DFT results

1. (0001) face of beta-Si3N4 bearing 6.0 NH2 and 6.0 NH species per square nanometre, surface N atom (bonded to 3 H and Si; donating an H bond to Br, donating an H bond to N; level with the adsorbate-free surface's top heavy atom) beside reacted HBr (split into Br (with no bond to the surface) and H (on N)), coverage = 0.67/nm2: r2SCAN+rVV10 (remark: other products may be lower) smallest bond length d(N–H) 1.02 Å, longest N-H bond distance 1.07 Å, r(N-Si) 1.82 Å, d(H···N) of the donated H-bond 1.80 Å, d(H···Br) of the donated H-bond 2.08 Å